rev-vdW-DF2 run on 4-atom Ru cluster on hydroxylated α-Al2O3(0001), with 15.3 bridging OH per nm², before reaction with the surface (remark: the same calculation in r2SCAN+rVV10 missed its lab check; its magnetic state differs between methods; the flat form isn't level) finished: energy of the heaped or upright form less the flat-lying form = -0.89 eV